Calculated properties

free-standing wurtzite (P6_3mc) ZnO(0001) slab with 6 cation layers, 2×2 cell, adsorbates: OH⁻ (positive face) and H⁺ (negative face), coverage 4 per 36 Å² on each face by r2SCAN+rVV10 (remark: not checked against measurements; without spin, though a triplet is lower in r2SCAN+rVV10) => mean cation–O bond length for 4-coordinate O on the positively polarized surface 2.04 angstrom, avg. Bader charge of O (CN = 4, +P surface) -1.13 e, average cation–OH bond length for 3-fold coordinated OH on the positive polar surface 2.15 angstrom, mean net charge from Bader analysis of OH with 3 cation neighbours on the polarisation's positive face -0.65 e